DFT results

Formula, Space group, Case, Theory, Remark, Result
TaIrSi, Pnma, p-type conduction, r2SCAN + SOC, "The undoped crystal's own electrons and holes change the coefficient by 10 μV/K or more up to 10²¹ per cm³ at 300 K, up to 10²¹ at 600 K and up to 10²¹ at 900 K, and the second set's often at heavier doping and lower temperature too. Those values, of which some even have their sign reversed, hang on the overlap, and on giving electrons and holes the same relaxation time. HSE06 gives these bands no gap", thermoelectric power at 900 K and a carrier density of 1e+18 cm⁻³ -5 uV/K; thermoelectric power at 900 K and a carrier density of 1e+19 cm⁻³ -5 uV/K; thermoelectric power at 900 K and a carrier density of 1e+20 cm⁻³ -4 uV/K; thermoelectric power at 900 K and a carrier density of 1e+21 cm⁻³ 1 uV/K
MgPdPt2O6, Cmmm, p-type conduction, HSE06 + SOC, -, thermoelectric power at 900 K and a carrier density of 1e+18 cm⁻³ 746 uV/K; thermoelectric power at 900 K and a carrier density of 1e+19 cm⁻³ 548 uV/K; thermoelectric power at 900 K and a carrier density of 1e+20 cm⁻³ 349 uV/K; thermoelectric power at 900 K and a carrier density of 1e+21 cm⁻³ 148 uV/K
Li2AuIn, F-43m, CB electrons, r2SCAN + SOC, "The undoped crystal's own electrons and holes change the coefficient by 10 μV/K or more up to 10²¹ per cm³ at 300 K, up to 10²¹ at 600 K and up to 10²¹ at 900 K, and the second set's often at heavier doping and lower temperature too. Those values hang on the overlap, and on giving electrons and holes the same relaxation time. r2SCAN can close a real gap. HSE06 gives these bands no gap", thermoelectric power at 900 K and a carrier density of 1e+18 cm⁻³ -1 uV/K; thermoelectric power at 900 K and a carrier density of 1e+19 cm⁻³ -1 uV/K; thermoelectric power at 900 K and a carrier density of 1e+20 cm⁻³ -1 uV/K; thermoelectric power at 900 K and a carrier density of 1e+21 cm⁻³ -1 uV/K
ZrNiSi, Pnma, electrons, r2SCAN + SOC, "The undoped crystal's own electrons and holes change the coefficient by 10 μV/K or more up to 10²¹ per cm³ at 300 K, up to 10²¹ at 600 K and up to 10²¹ at 900 K, and the second set's often at heavier doping and lower temperature too. Those values hang on the overlap, and on giving electrons and holes the same relaxation time. HSE06 gives these bands no gap", thermoelectric power at 900 K and a carrier density of 1e+18 cm⁻³ -57 uV/K; thermoelectric power at 900 K and a carrier density of 1e+19 cm⁻³ -57 uV/K; thermoelectric power at 900 K and a carrier density of 1e+20 cm⁻³ -60 uV/K; thermoelectric power at 900 K and a carrier density of 1e+21 cm⁻³ -81 uV/K
Mg2TaN3, C2/m, CB electrons, HSE06 + SOC, -, thermoelectric power at 900 K and a carrier density of 1e+18 cm⁻³ -581 uV/K; thermoelectric power at 900 K and a carrier density of 1e+19 cm⁻³ -385 uV/K; thermoelectric power at 900 K and a carrier density of 1e+20 cm⁻³ -213 uV/K; thermoelectric power at 900 K and a carrier density of 1e+21 cm⁻³ -100 uV/K
TaP, I41md, p-type conduction, HSE06 + SOC, -, thermoelectric power at 900 K and a carrier density of 1e+18 cm⁻³ -19 uV/K; thermoelectric power at 900 K and a carrier density of 1e+19 cm⁻³ -16 uV/K; thermoelectric power at 900 K and a carrier density of 1e+20 cm⁻³ 13 uV/K; thermoelectric power at 900 K and a carrier density of 1e+21 cm⁻³ 62 uV/K
RbSn2Br5, I4/mcm, electrons, HSE06 + SOC, -, thermoelectric power at 900 K and a carrier density of 1e+18 cm⁻³ -610 uV/K; thermoelectric power at 900 K and a carrier density of 1e+19 cm⁻³ -413 uV/K; thermoelectric power at 900 K and a carrier density of 1e+20 cm⁻³ -223 uV/K; thermoelectric power at 900 K and a carrier density of 1e+21 cm⁻³ -103 uV/K
alpha-AlF3, -, CB electrons, r2SCAN + SOC, -, thermoelectric power at 900 K and a carrier density of 1e+18 cm⁻³ -559 uV/K; thermoelectric power at 900 K and a carrier density of 1e+19 cm⁻³ -362 uV/K; thermoelectric power at 900 K and a carrier density of 1e+20 cm⁻³ -176 uV/K
MgPt(BO3)2, R-3, CB electrons, r2SCAN + SOC, -, thermoelectric power at 900 K and a carrier density of 1e+18 cm⁻³ -869 uV/K; thermoelectric power at 900 K and a carrier density of 1e+19 cm⁻³ -671 uV/K; thermoelectric power at 900 K and a carrier density of 1e+20 cm⁻³ -472 uV/K; thermoelectric power at 900 K and a carrier density of 1e+21 cm⁻³ -273 uV/K
B2AsP, I-42d, p-type conduction, HSE06 + SOC, -, thermoelectric power at 900 K and a carrier density of 1e+18 cm⁻³ 644 uV/K; thermoelectric power at 900 K and a carrier density of 1e+19 cm⁻³ 446 uV/K; thermoelectric power at 900 K and a carrier density of 1e+20 cm⁻³ 256 uV/K; thermoelectric power at 900 K and a carrier density of 1e+21 cm⁻³ 98 uV/K
TlCdCl3, Pnma, p-type conduction, HSE06 + SOC, -, thermoelectric power at 900 K and a carrier density of 1e+18 cm⁻³ 686 uV/K; thermoelectric power at 900 K and a carrier density of 1e+19 cm⁻³ 488 uV/K; thermoelectric power at 900 K and a carrier density of 1e+20 cm⁻³ 289 uV/K; thermoelectric power at 900 K and a carrier density of 1e+21 cm⁻³ 98 uV/K
BaPtSi, P213, p-type conduction, r2SCAN + SOC, "The undoped crystal's own electrons and holes change the coefficient by 10 μV/K or more up to 10²¹ per cm³ at 300 K, up to 10²¹ at 600 K and up to 10²¹ at 900 K, and the second set's often at heavier doping and lower temperature too. Those values hang on the overlap, and on giving electrons and holes the same relaxation time. HSE06 gives these bands no gap", thermoelectric power at 900 K and a carrier density of 1e+18 cm⁻³ 14 uV/K; thermoelectric power at 900 K and a carrier density of 1e+19 cm⁻³ 14 uV/K; thermoelectric power at 900 K and a carrier density of 1e+20 cm⁻³ 15 uV/K; thermoelectric power at 900 K and a carrier density of 1e+21 cm⁻³ 18 uV/K
Tm2O2(CN2), P-3m1, CB electrons, r2SCAN + SOC, -, thermoelectric power at 900 K and a carrier density of 1e+18 cm⁻³ -607 uV/K; thermoelectric power at 900 K and a carrier density of 1e+19 cm⁻³ -410 uV/K; thermoelectric power at 900 K and a carrier density of 1e+20 cm⁻³ -223 uV/K; thermoelectric power at 900 K and a carrier density of 1e+21 cm⁻³ -99 uV/K
Li3Ag2Ge3, Pn-3m, CB electrons, r2SCAN + SOC, "The undoped crystal's own electrons and holes change the coefficient by 10 μV/K or more up to 10²¹ per cm³ at 300 K, up to 10²¹ at 600 K and up to 10²¹ at 900 K, and the second set's often at heavier doping and lower temperature too. Those values hang on the overlap, and on giving electrons and holes the same relaxation time. r2SCAN can close a real gap. HSE06 gives these bands no gap", thermoelectric power at 900 K and a carrier density of 1e+18 cm⁻³ -19 uV/K; thermoelectric power at 900 K and a carrier density of 1e+19 cm⁻³ -19 uV/K; thermoelectric power at 900 K and a carrier density of 1e+20 cm⁻³ -20 uV/K; thermoelectric power at 900 K and a carrier density of 1e+21 cm⁻³ -30 uV/K
Nd2O2(CN2), P-3m1, CB electrons, HSE06, -, thermoelectric power at 900 K and a carrier density of 1e+18 cm⁻³ -720 uV/K; thermoelectric power at 900 K and a carrier density of 1e+19 cm⁻³ -523 uV/K; thermoelectric power at 900 K and a carrier density of 1e+20 cm⁻³ -329 uV/K; thermoelectric power at 900 K and a carrier density of 1e+21 cm⁻³ -151 uV/K
LuBiO2, R-3m, CB electrons, HSE06 + SOC, -, thermoelectric power at 900 K and a carrier density of 1e+18 cm⁻³ -2 uV/K; thermoelectric power at 900 K and a carrier density of 1e+19 cm⁻³ -2 uV/K; thermoelectric power at 900 K and a carrier density of 1e+20 cm⁻³ -2 uV/K; thermoelectric power at 900 K and a carrier density of 1e+21 cm⁻³ -1 uV/K
Ti2Ni2AlSb, I-42d, p-type conduction, r2SCAN + SOC, "The undoped crystal's own electrons and holes change the coefficient by 10 μV/K or more up to 10¹⁹ per cm³ at 600 K and up to 10²⁰ at 900 K, and the second set's often at heavier doping and lower temperature too. Those values, of which some even have their sign reversed, hang on the gap, and on giving electrons and holes the same relaxation time. HSE06 gives these bands a gap of 0.79 eV", thermoelectric power at 900 K and a carrier density of 1e+18 cm⁻³ -259 uV/K; thermoelectric power at 900 K and a carrier density of 1e+19 cm⁻³ -152 uV/K; thermoelectric power at 900 K and a carrier density of 1e+20 cm⁻³ 370 uV/K; thermoelectric power at 900 K and a carrier density of 1e+21 cm⁻³ 257 uV/K
YCuW2O8, P-1, CB electrons, HSE06 + SOC, -, thermoelectric power at 900 K and a carrier density of 1e+18 cm⁻³ -745 uV/K; thermoelectric power at 900 K and a carrier density of 1e+19 cm⁻³ -547 uV/K; thermoelectric power at 900 K and a carrier density of 1e+20 cm⁻³ -349 uV/K; thermoelectric power at 900 K and a carrier density of 1e+21 cm⁻³ -157 uV/K
Cu2MgSnTe4, I-42m, CB electrons, HSE06 + SOC, -, thermoelectric power at 900 K and a carrier density of 1e+18 cm⁻³ -363 uV/K; thermoelectric power at 900 K and a carrier density of 1e+19 cm⁻³ -380 uV/K; thermoelectric power at 900 K and a carrier density of 1e+20 cm⁻³ -204 uV/K; thermoelectric power at 900 K and a carrier density of 1e+21 cm⁻³ -84 uV/K
Ba3P6O6N8, P-3, p-type conduction, r2SCAN + SOC, -, thermoelectric power at 900 K and a carrier density of 1e+18 cm⁻³ 695 uV/K; thermoelectric power at 900 K and a carrier density of 1e+19 cm⁻³ 497 uV/K; thermoelectric power at 900 K and a carrier density of 1e+20 cm⁻³ 298 uV/K; thermoelectric power at 900 K and a carrier density of 1e+21 cm⁻³ 103 uV/K
Cu3PSe2S2, Pmn21, CB electrons, HSE06 + SOC, -, thermoelectric power at 900 K and a carrier density of 1e+18 cm⁻³ -717 uV/K; thermoelectric power at 900 K and a carrier density of 1e+19 cm⁻³ -519 uV/K; thermoelectric power at 900 K and a carrier density of 1e+20 cm⁻³ -322 uV/K; thermoelectric power at 900 K and a carrier density of 1e+21 cm⁻³ -136 uV/K
TaO2, Pbca, p-type conduction, r2SCAN + SOC, "The undoped crystal's own electrons and holes change the coefficient by 10 μV/K or more up to 10²¹ per cm³ at 300 K, up to 10²¹ at 600 K and up to 10²¹ at 900 K, and the second set's often at heavier doping and lower temperature too. Those values, of which some even have their sign reversed, hang on the overlap, and on giving electrons and holes the same relaxation time. r2SCAN can close a real gap. HSE06 gives these bands a gap of 0.45 eV", thermoelectric power at 900 K and a carrier density of 1e+18 cm⁻³ -49 uV/K; thermoelectric power at 900 K and a carrier density of 1e+19 cm⁻³ -48 uV/K; thermoelectric power at 900 K and a carrier density of 1e+20 cm⁻³ -36 uV/K; thermoelectric power at 900 K and a carrier density of 1e+21 cm⁻³ 76 uV/K
lanarkite (Pb2O(SO4)), -, p-type conduction, r2SCAN + SOC, -, thermoelectric power at 900 K and a carrier density of 1e+18 cm⁻³ 809 uV/K; thermoelectric power at 900 K and a carrier density of 1e+19 cm⁻³ 611 uV/K; thermoelectric power at 900 K and a carrier density of 1e+20 cm⁻³ 413 uV/K; thermoelectric power at 900 K and a carrier density of 1e+21 cm⁻³ 215 uV/K
BaAuSeF, Cmme, p-type conduction, HSE06 + SOC, -, thermoelectric power at 900 K and a carrier density of 1e+18 cm⁻³ 566 uV/K; thermoelectric power at 900 K and a carrier density of 1e+19 cm⁻³ 368 uV/K; thermoelectric power at 900 K and a carrier density of 1e+20 cm⁻³ 176 uV/K; thermoelectric power at 900 K and a carrier density of 1e+21 cm⁻³ 76 uV/K